First-principles data

Crystal & Case & Functional & Remark & Result \\
\hline
hydroxylated (101) face of α-cristobalite SiO2 with 4.9 OH nm⁻² present as single silanols & band of the Si-O stretch of O bonded to Ge and Si (mixed with the Ge-O stretch of O bonded to Ge and Si; one mode per cell) at the reacting site after the step Ge-O-H* + HfCl4 → Ge-O-HfCl3* + HCl (earlier: GeCl4 binds at O-H and loses Cl as HCl, then H2O replaces the grafted group's Cl with OH, releasing HCl (three times)), in-plane cell area of 1.6 nm² & rev-vdW-DF2 & not checked against measurements; the product may have lower forms & infrared intensity (per cell, field normal to the surface) 230 km/mol \\
hydroxylated α-Al2O3(0001), with 15.3 bridging OH per nm² & band of the antisymmetric C-H stretch of CH2 bonded to C and Zn (mixed with the antisymmetric C-H stretch of CH3 bonded to C; one mode per cell) at the reacting site after the step O-SiMe3* + ZnEt2 → O-ZnEt* + SiMe3Et (earlier: SiMe3(NMe2) binds at O-H and loses NMe2 as HNMe2), 1.4 nm² cell & PBEsol & not checked against measurements; another conformer than in r2SCAN+rVV10; the product may have lower forms & infrared intensity (per cell, field normal to the surface) 0.6 km/mol \\
bare Mo(110) & band of the symmetric C-H stretch of CH3 bonded to N (one mode per cell) at the reacting site after the step NMe2* → MeN=CH2* + H* (earlier: NMe2 is adsorbed alone), 1.1 nm² cell & rev-vdW-DF2 & not checked against measurements; the product may have lower forms & infrared intensity (per cell, field normal to the surface) 21 km/mol \\
clean W(110) surface & band of the symmetric W-O stretch of O bonded to C and two W (one mode per cell) at the reacting site after the step Ru(dmbd)(CO)3 → Ru(dmbd)(CO)2* + CO* (dmbd = 2,3-dimethylbutadiene), in-plane cell area of 1.1 nm² & r²SCAN+rVV10 & not checked against measurements; the product may have lower forms & infrared intensity (per cell, field normal to the surface) 1.8 km/mol \\
amorphous InGaZnO4 slab bearing 6.9 OH per square nanometer of surface & band of the bend of OH bonded to Ga and Mo (the higher in wavenumber of 2 such; one mode per cell) at the reacting site after the step O-H* + MoO2Cl2 → O-MoO2Cl* + HCl, in-plane cell area of 1.2 nm² & PBEsol & not checked against measurements; one small patch, and a learned potential made the glass; the product may have lower forms; rough, from few k-points & infrared intensity (per cell, summed over both in-plane directions) 170 km/mol \\
β-Si3N4(0001) with 6.0 NH2 and 6.0 NH per nm² & band of the antisymmetric N-H stretch of weakly hydrogen-bonded NH2 bonded to Hf and Si (one mode per cell) at the reacting site before the step N-HfCl2(NH2)* + NH3 → N-HfCl(NH2)2* + HCl (earlier: HfCl4 binds at N-H and loses Cl as HCl, then NH3 replaces the grafted group's Cl with NH2, releasing HCl), 1.5 nm² cell & PBEsol & not checked against measurements; rough, from few k-points & infrared intensity (per cell, summed over both in-plane directions) 100 km/mol \\
bare AlN(10-10) & band of the antisymmetric N-C stretch of CH3 bonded to N (mixed with the rock of CH3 bonded to N; the 2nd highest in wavenumber of 3 such; one mode per cell) at the reacting site after the step Hf(NMe2)4 → Hf(NMe2)3* + NMe2*, 0.9 nm² cell & HSE06-D3(BJ) & not checked against measurements; this method's intensities are noisy here, and weak ones by twofold or more; the product may have lower forms & infrared intensity (per cell, field normal to the surface) 0.0 km/mol \\
clean Ru(0001) surface & band of the antisymmetric C-H stretch of CH3 bonded to three Ru (4 modes per cell) at the reacting site before the step AlMe2* → AlMe* + Me* (earlier: AlMe3 monomer dissociates at its bond to Me), in-plane cell area of 1.0 nm² & PBEsol & not checked against measurements; one Me had left the Al atom beforehand, which the equation doesn't show; other bonds also changed, which the equation doesn't show & infrared intensity (per cell, field normal to the surface) 0.1 km/mol \\
clean Ir(111) surface & band of the bend of IrH bonded to 9 Ir and Si (one mode per cell) at the reacting site after the step SiH2Cl* → SiH2* + Cl* (earlier: SiH2Cl2 dissociates at its bond to Cl), in-plane cell area of 1.0 nm² & rev-vdW-DF2 & not checked against measurements; one H had left the Si atom beforehand, which the equation doesn't show; the product may have lower forms & infrared intensity (per cell, field normal to the surface) 0.0 km/mol \\
clean Ta(110) surface & band of the symmetric Ta-C stretch of CH bonded to two C and two Ta (mixed with the skeletal bend at CH bonded to two C and two Ta; the higher in wavenumber of 2 such; one mode per cell) at the reacting site after the step RuCp2 → Ru(C5H5)* + C5H5*, in-plane cell area of 1.2 nm² & rev-vdW-DF2 & not checked against measurements; the product may have lower forms & infrared intensity (per cell, field normal to the surface) 0.2 km/mol \\
4H-SiC(0001) with one Si–OH bond at every outermost Si atom & band of the O-H stretch of hydrogen-bonded OH bonded to Si (12 modes per cell), in-plane cell area of 1.0 nm² & PBEsol & not checked against measurements; an idealized termination & infrared intensity (per cell, field normal to the surface) 110 km/mol \\
fully passivated Ge(100)-2×1 with one SH on each dimer atom along one side of the row and one H on each along the other & band of the S-H stretch of weakly hydrogen-bonded SH bonded to Ge (2 modes per cell) at the reacting site before the step S-H* + MoO2Cl2 → S-MoO2Cl* + HCl, in-plane cell area of 1.3 nm² & rev-vdW-DF2 & not checked against measurements & infrared intensity (per cell, field normal to the surface) 0.2 km/mol \\
clean 2×1-reconstructed Si(001) surface & band of the symmetric Si-H stretch of SiH2 bonded to C and Ge (one mode per cell) at the reacting site after the step SiH3CH3(g) → SiH2CH3* + H* (at neighbouring atoms of two dimers in one row (bare Ge and bare Ge)), in-plane cell area of 2.4 nm² & r²SCAN+rVV10 & not checked against measurements; the product may have lower forms & infrared intensity (per cell, field normal to the surface) 28 km/mol \\